Simulation summary

| formula | symmetry | system | theory | result | lab value |
|---|---|---|---|---|---|
| β-Hf | - | - | GGA-PBE | ρ_calc 13.36 g/cm³; mean nearest-neighbour (NN) spacing 3.066 angstrom; lattice parameter a 3.540 angstrom; shortest interatomic distance involving Hf 3.066 angstrom | density = 12.61 g/cm³ (bcc, 2273 K), a = 3.61 Å (β, bcc) |
| HAsTe3 | R-3 | - | PBE+D3(BJ) | ρ_calc 6.704 g/cm³; mean nearest-neighbour (NN) spacing 2.385 angstrom; lattice parameter a 7.145 angstrom; unit-cell edge length c 15.42 angstrom; Te-site bond distance averaged over the first neighbor shell 2.260 angstrom | - |
| B2AlAs3 | Imm2 | - | GGA-PBEsol | ρ_calc 4.612 g/cm³; mean nearest-neighbour (NN) spacing 2.138 angstrom; lattice parameter a 3.548 angstrom; lattice parameter b 10.77 angstrom; unit-cell edge length c 5.153 angstrom; As-site bond distance averaged over the first neighbor shell 2.109 angstrom | - |
| K4ClBr3 | Cmmm | - | GGA-PBE | ρ_calc 2.829 g/cm³; mean nearest-neighbour (NN) spacing 3.421 angstrom; lattice parameter a 7.974 angstrom; lattice parameter b 15.94 angstrom; unit-cell edge length c 3.986 angstrom; mean distance d_avg of the 14 nearest atoms from the K site 3.681 angstrom | - |
| Sc5GaN6 | C2/m | - | r²SCAN | ρ_calc 4.692 g/cm³; mean nearest-neighbour (NN) spacing 2.216 angstrom; lattice parameter a 13.82 angstrom; lattice parameter b 3.164 angstrom; unit-cell edge length c 6.296 angstrom; lattice angle β of the conventional cell 103.2 deg | - |
| TaSTe | R3m | - | PBE+D3(BJ) | ρ_calc 8.594 g/cm³; mean nearest-neighbour (NN) spacing 2.575 angstrom; lattice parameter a 3.467 angstrom; unit-cell edge length c 18.97 angstrom; mean distance d_avg of the 6 nearest atoms from the Ta site 2.631 angstrom | - |
| MgZnO2 | P3m1 | - | r²SCAN | ρ_calc 4.273 g/cm³; mean nearest-neighbour (NN) spacing 1.971 angstrom; lattice parameter a 3.262 angstrom; unit-cell edge length c 5.130 angstrom; shortest interatomic distance involving Zn 1.982 angstrom | - |
| In3GaN4 | P-43m | under biaxial strain of +0.75% in the (001) plane | GGA-PBEsol | ρ_calc 6.752 g/cm³; mean nearest-neighbour (NN) spacing 2.045 angstrom; minimum first-shell distance around N 1.978 angstrom; longest center-to-vertex distance in the N coordination polyhedron 2.158 angstrom; εzz (z normal to the (001) plane) -0.992 % | - |